Calculated properties

CaLaRh2Ga4 (space group Amm2) by DFT-r2SCAN → interband contribution to ε_2 at 0.5 eV 66, interband contribution to ε_2 at 0.75 eV 46, interband contribution to ε_2 at 1 eV 29, interband contribution to ε_2 at 1.25 eV 30, interband contribution to ε_2 at 1.5 eV 21, interband contribution to ε_2 at 2 eV 14
Sc2Mg2Ti (space group I4/mmm, #139) by DFT-r2SCAN → maximum sphere-projected spin moment 1.10 Bohr magnetons
CaLa2Pd4Sb3 (space group P-4m2) by DFT-r2SCAN → plasma energy 2.56 eV, Fermi velocity v_F (rms) 4.21 ×10⁵ m/s, resistivity–mean free path product (ρλ) 33.6 ×10⁻¹⁶ Ω m², min. plasma freq. 2.18 eV, max. plasma freq. 2.73 eV, electrical resistivity times electron mean free path (ρ·λ) for transport along the best axis 27.8 ×10⁻¹⁶ Ω m²
Nb6MnGa2 (space group P-62m, #189) by DFT-r2SCAN → volume 17 A^3/atom
C8H8N2Br2 (space group C2/m, #12) by r²SCAN+rVV10 → E_hull 378 meV atom⁻¹, crystal binding energy relative to isolated atoms 4.63 eV/atom, theoretical density 2.08 g/cm³
TbPtAl (space group Pnma, #62) by DFT-r2SCAN → V_zz at the Al nucleus -1.14 ×10²¹ V/m², (V_xx − V_yy)/V_zz at the Al site 0.56, Al quadrupolar coupling constant C_Q (absolute value) 4.04 MHz, highest nuclear quadrupole resonance frequency of aluminum 1.15 MHz
Ba2MnO4 (space group I4/mmm, #139) by r²SCAN+U → 11 component of the elastic stiffness tensor in Voigt notation 206 GPa, 12 component of the elastic stiffness tensor in Voigt notation 83.0 GPa, 13 component of the elastic stiffness tensor in Voigt notation 60.9 GPa, 33 component of the elastic stiffness tensor in Voigt notation 167 GPa, 44 component of the elastic stiffness tensor in Voigt notation 39.0 GPa, 66 component of the elastic stiffness tensor in Voigt notation 97.7 GPa
Sr3La2Pt4Zn2 (space group P-3m1, #164) by r²SCAN+rVV10 → width of the hyperbolic frequency range 0.00 eV, average interband ε₂ between 800 and 2500 nm 33
CsRbNa2I4 (space group P2/m) by r²SCAN+rVV10 → hole effective mass at 3° from [101] 2.1 mₑ, hole effective mass along the b axis 3.1 mₑ, hole effective mass at 6° from [10−1] 3.5 mₑ
LaYMg2Au4 (space group R-3m, #166) by DFT-r2SCAN → volume 22 A^3/atom
Fr3Os2O8 (space group R-3m, #166) by DFT-HSE06 → maximum magnitude of the atomic-sphere moment μ(Os) 0.52 Bohr magnetons, maximum magnitude of the atomic-sphere moment μ(O) 0.14 Bohr magnetons
Y3Rh2Ga (space group P4/mmm, #123) by DFT-r2SCAN → product of resistivity and electron mean free path along the least favourable axis 18.0 ×10⁻¹⁶ Ω m²
CaNiPt3O8 (space group R-3m) by r²SCAN+U → 11 component of the elastic stiffness tensor in Voigt notation 246 GPa, 12 component of the elastic stiffness tensor in Voigt notation 81.7 GPa, 13 component of the elastic stiffness tensor in Voigt notation 39.1 GPa, 33 component of the elastic stiffness tensor in Voigt notation 81.9 GPa, 44 component of the elastic stiffness tensor in Voigt notation 26.1 GPa, 14 component of the elastic stiffness tensor in Voigt notation -4.1 GPa
SrCaBi3 (space group Pnna) by r²SCAN+rVV10 → V_zz at the Sr nucleus -1.29 ×10²¹ V/m², (V_xx − V_yy)/V_zz at the Sr site 0.67, Sr quadrupolar coupling constant C_Q (absolute value) 9.49 MHz, highest nuclear quadrupole resonance frequency of strontium 1.52 MHz, V_zz at the Ca nucleus 0.91 ×10²¹ V/m², (V_xx − V_yy)/V_zz at the Ca site 0.74
C18H8O2S2 (space group P21/c) by r²SCAN+rVV10 → electron density-of-states effective mass 2.9 mₑ, conduction-band effective DOS at room temperature 1.3e+20 cm⁻³, energy difference between the first and second conduction bands 0.00 eV, hole mass 1.6 mₑ, effective hole mass for density of states calculations 2.8 mₑ, valence-band effective DOS at room temperature 1.2e+20 cm⁻³
Sc8Ru2Al (space group Imm2, #44) by DFT-r2SCAN → density of states at the Fermi energy 0.71 per eV per atom